Formula	Symmetry	System	Method	Remark	Result	experiment
BeTe (beryllium telluride)	F4̄3m	-	MS2	-	hole mass (harmonic mean over directions) 0.303 m_e	-
Li2PdO2	Immm	-2.25% uniaxial strain along [010], other dimensions held	DFT-PBEsol	doubtful	hole mass (harmonic mean over directions) 2.268 m_e	-
BrLiO₃	R3m	-	DFT-PBE	-	hole mass (harmonic mean over directions) 1.085 m_e	-
4H-zinc sulfide	-	-	DFT-PBEsol	-	hole mass (harmonic mean over directions) 0.391 m_e	ZnS (phase not stated): hole mass 0.58 m_e
zincblende silicon carbide	-	-	TPSS	-	hole mass (harmonic mean over directions) 0.508 m_e	hole mass 0.45 m_e (3C)
ordered ZnS₀.₅Te₀.₅	P4̄m2	-	DFT-PBEsol	-	hole mass (harmonic mean over directions) 0.228 m_e; shear modulus (Hill average) 27.74 GPa; Young's modulus (Hill average) 72.50 GPa; elastic constant C11 109.1 GPa; elastic constant C12 29.51 GPa	-
NaCl-type cesium fluoride	-	-	PBE+D3	-	hole mass (harmonic mean over directions) 2.190 m_e	-
zinc-blende SiGe	F-43m	at 2 GPa	DFT-PBEsol	-	hole mass (harmonic mean over directions) 0.152 m_e	-
ordered Ge₀.₅Si₀.₅C	P6̄m2	ε = -3% along [11̄00], all other strain components zero	PBE+D3(BJ)	doubtful	hole mass (harmonic mean over directions) 0.537 m_e	-
ordered Mg₀.₅Zn₀.₅Se	R3̄m	shear strain of +3.38% between the [112̄0] and [0001] directions	DFT-PBEsol	doubtful	hole mass (harmonic mean over directions) 0.508 m_e	-
FH₃Na₄	Pm3̄m	-	DFT-PBE	-	hole mass (harmonic mean over directions) 1.458 m_e; shear modulus (Hill average) 21.62 GPa; Young's modulus (Hill average) 51.54 GPa; highest zone-centre vibration of the computed cell 850.1 cm⁻¹; energy of mixing from NaF and NaH in the Fm-3m structure 5.621 meV/atom; Poisson's ratio (Hill average) 0.192	-
otavite (CdCO3)	R-3c	-	DFT-PBEsol	-	hole mass (harmonic mean over directions) 1.641 m_e; shear modulus (Hill average) 35.05 GPa; Young's modulus (Hill average) 94.47 GPa; elastic constant C11 189.6 GPa; elastic constant C12 99.27 GPa	-
cubic gallium phosphide	-	with the lattice vectors of AlP	DFT-PBEsol	-	hole mass (harmonic mean over directions) 0.200 m_e	unstrained GaP (cubic, F-43m): hole mass 0.6 m_e
ordered In₀.₅Al₀.₅N	R3m	-	DFT-PBEsol	-	hole mass (harmonic mean over directions) 0.329 m_e; shear modulus (Hill average) 74.80 GPa; Young's modulus (Hill average) 194.5 GPa; elastic constant C11 278.0 GPa; elastic constant C12 103.6 GPa	-
ordered AlAs₀.₅Sb₀.₅	P4̄m2	-0.75% equibiaxial strain in (001)	DFT (LDA)	-	hole mass (harmonic mean over directions) 0.180 m_e	-
NaCl-type calcium sulfide	-	-	DFT-PBE	-	hole mass (harmonic mean over directions) 0.502 m_e	-
cubic lead magnesium tungstate	-	with the lattice vectors of Ba₂MgWO₆	DFT-PBEsol	doubtful	hole mass (harmonic mean over directions) 0.766 m_e	-
ordered GeS₀.₅Te₀.₅	R3m	+1% equibiaxial strain in (0001)	DFT (LDA)	doubtful	hole mass (harmonic mean over directions) 0.255 m_e	-
wurtzite MgS	P63mc	-	DFT-PBEsol	-	hole mass (harmonic mean over directions) 0.645 m_e; shear modulus (Hill average) 17.75 GPa; Young's modulus (Hill average) 48.29 GPa; elastic constant C11 84.48 GPa; elastic constant C12 49.91 GPa	-
ordered Sn₀.₅Si₀.₅O₂	I4̄	-	DFT-PBEsol	doubtful	hole mass (harmonic mean over directions) 4.487 m_e	-
rocksalt calcium oxide	Fm3̄m	-	DFT-PBEsol	-	hole mass (harmonic mean over directions) 0.818 m_e; shear modulus (Hill average) 80.17 GPa; Young's modulus (Hill average) 195.4 GPa; elastic constant C11 229.9 GPa; elastic constant C12 58.75 GPa	shear modulus 81 GPa, Young's modulus 200 GPa (ceramic), C11 220.5 GPa (single crystal, 300 K, resonant ultrasound spectroscopy), C12 59 GPa (NaCl type, single crystal, 298 K, adiabatic)
ordered Ga₀.₅Al₀.₅P	P4̄m2	(110) plane strained biaxially by +3.6%, remaining dimensions unchanged	DFT-PBEsol	-	hole mass (harmonic mean over directions) 0.237 m_e; energy relative to the unstrained cell 28.29 meV/atom	-
ordered Ga₀.₅Al₀.₅Sb	P4̄m2	-	rSCAN	-	hole mass (harmonic mean over directions) 0.127 m_e	-
ordered RbI₀.₂₅Cl₀.₇₅	Pm3̄m	-	DFT-PBE	-	hole mass (harmonic mean over directions) 1.383 m_e; shear modulus (Hill average) 6.57 GPa; Young's modulus (Hill average) 16.71 GPa; highest zone-centre vibration of the computed cell 115.5 cm⁻¹; Poisson's ratio (Hill average) 0.272; longitudinal speed of sound in a polycrystal 2.718 km/s	-
MgGeN₂ (magnesium germanium nitride)	R3̄m	-	SCAN	-	hole mass (harmonic mean over directions) 0.672 m_e	-
BaMg₂Sb₂	P3̄m1	-	LAK	-	hole mass (harmonic mean over directions) 0.277 m_e	-
AlGa₂PSb₂	I4̄m2	-	DFT-PBEsol	-	hole mass (harmonic mean over directions) 0.111 m_e; shear modulus (Hill average) 34.17 GPa; Young's modulus (Hill average) 86.20 GPa; elastic constant C11 112.1 GPa; elastic constant C12 23.14 GPa	-
cubic perovskite CsCdF3	Pm-3m	+2% biaxial strain in the (001) plane, other dimensions held	rSCAN	doubtful	hole mass (harmonic mean over directions) 0.996 m_e	-
Cd2SSe	P-4m2	-	revTPSS	-	hole mass (harmonic mean over directions) 0.241 m_e	-
rocksalt strontium sulfide	Fm3̄m	-	DFT-PBE	-	hole mass (harmonic mean over directions) 0.526 m_e	-
S₂TlY	R3̄m	-	GLLB-SC	-	hole mass (harmonic mean over directions) 0.353 m_e	-
antifluorite rubidium selenide	Fm3̄m	-	WC	doubtful	hole mass (harmonic mean over directions) 2.432 m_e	-